Calculated properties

At the PBEsol on HSE06 geometries level, a substitutional indium dopant (InSi) in diamond cubic Si (charge 0, spin 1/2, about Cs symmetry, nucleus: Si with 4 Si at 2.35 to 2.36 Å, 3.72 Å from the atom with the most spin) (remark: the cell is far too small for this state) shows an integrated spin magnetization in the atom's Voronoi volume of 0.019 electrons.
According to r2SCAN on HSE06 geometries, an oxygen–oxygen defect pair (Oᵢ–Oᵢ) in beta-Si₃N₄ (charge -1, spin 1/2, about C1 symmetry, nucleus: Si with 1 O at 1.59 Å and 3 N at 1.69 to 1.71 Å, 1.71 Å from the atom with the most spin) has an integrated spin magnetization in the atom's Voronoi volume of -0.003 electrons.
According to PBEsol on HSE06 geometries, B on C's site next to O on C's site in 4H-SiC (P63mc) (4H polytype, charge 0, spin 1/2, on the hexagonal site of C and the quasi-cubic site of C, about Cs symmetry, nucleus: Si with 4 C at 1.86 to 1.89 Å, 2.9 Å from the atom with the most spin, mean of 2 alike) has an integrated spin magnetization in the atom's Voronoi volume of 0.026 electrons.
According to DD-PBE0 on HSE06 geometries, a hydrogen–nitrogen defect pair (Hᵢ–N_{O}) in monoclinic HfO₂ (P2₁/c, No. 14) (charge -1, spin 1/2, on the O site with 3 Hf at a mean 2.08 Å, about C1 symmetry, nucleus: Hf with 7 O at 2.08 to 2.25 Å, 3.26 Å from the atom with the most spin) (remark: this charge is never the stable one) has an integrated spin magnetization in the atom's Voronoi volume of 0.166 electrons.